First-principles data

1. the reaction Si3H8* → SiH3SiH2SiH2* + H* on Si-terminated NiSi2(111) precovered with 15.6 Ni per nm², 1.15 nm² cell: harmonic transition-state theory on optB88-vdW//rev-vdW-DF2 (remark: the same calculation in rev-vdW-DF2 missed its lab check on clean surfaces' barriers) log10 of the reactive sticking coefficient at 300 °C 0.0
2. second transition state in the aqueous cleavage of the Si-O bond of Si(CH3)(OH)2-OSiH3 (a cluster model of a low-k organosilicate) by acetic acid, 3 further explicit waters, etchant at 1 mol/L, associative path; at this point: Si-O breaks: ωB97M-V/SMD//B3LYP-D4 Wiberg bond order between the central Si and the leaving O 0.15, IAO atomic charge at the Si centre 1.81 e, leaving-oxygen IAO charge -0.88 e